1. B$_2$IrRuY [I$\bar{4}$m2], silver-on-ruthenium substitution, 1 in 5: SevenNet-l3i5 (machine-learned potential) substitutional energy 1.8 eV
2. S$_6$Sc$_5$ [C2/m], yttrium-on-scandium substitution (site 3 of 3), 1 in 15: HSE substitutional energy -0.2 eV
3. Cl$_6$Cs$_2$ErNa [Fm$\bar{3}$m], lanthanum-on-erbium substitution, 1 in 4: PET-OMat-S (machine-learned potential) substitutional energy -0.1 eV
4. minium (O$_4$Pb$_3$), germanium-on-lead substitution (3-fold site), 1 in 12: r2SCAN+rVV10 substitutional energy 0.1 eV
5. Mo$_3$V [Fm$\bar{3}$m], chromium-on-vanadium substitution, 1 in 8: SevenNet-0 (machine-learned potential) substitutional energy 0.5 eV
6. Cr23C6 [Fm-3m], Be substituting for Cr (12-fold site), 1 in 23: LDA (remark: doubtful: it includes the strain energy of another functional's geometry) substitutional energy -0.9 eV
7. Cu$_8$HfIn$_3$ [Cm], tin-on-indium substitution (next to 12 Cu, 3 Hf and 1 In), 1 in 9: r²SCAN substitutional energy 0.5 eV
8. CuSbS2 [P-1], Co substituting for Cu (2-fold site), 1 in 8: r2SCAN+rVV10 substitutional energy 0.4 eV
9. Mn$_4$RhTa [F$\bar{4}$3m], titanium-on-manganese substitution, 1 in 16: TM (remark: doubtful: it includes the strain energy of another functional's geometry) substitutional energy 0.2 eV
10. Au$_3$BiIn$_3$Sb$_2$ [P3m1], mercury-on-gold substitution (next to 4 In and 4 Sb), 1 in 12: optB88-vdW (remark: doubtful: it includes the strain energy of another functional's geometry) substitutional energy 0.7 eV
11. BPt$_2$ [P6$_3$/mmc], silver-on-platinum substitution, 1 in 16: HSE (remark: doubtful: it includes the strain energy of another functional's geometry) substitutional energy 0.7 eV
12. As$_2$CaGa$_2$O$_7$ [R32], sulfur-on-oxygen substitution (2-fold site), 1 in 21: HSE substitutional energy 2.5 eV
13. ordered Sn$_{0.25}$Si$_{0.25}$Ge$_{0.5}$ [Pmc2$_1$], lead-on-tin substitution (site 1 of 2), 1 in 8: vdW-DF3-opt1 (remark: doubtful: it includes the strain energy of another functional's geometry) substitutional energy 0.6 eV
14. BiRh$_4$Sb$_3$Sr$_2$ [C222], arsenic-on-antimony substitution (5-fold site), 1 in 9: GGA-PBEsol substitutional energy -0.1 eV
15. B$_2$Ir$_5$Mg$_2$Mn [P4/mbm], copper-on-iridium substitution (4-fold site), 1 in 20: r²SCAN (remark: not the ground state) substitutional energy 0.9 eV
16. wurtzite BP [P63mc], As substituting for B, 1 in 24: GGA-PBEsol substitutional energy 4.4 eV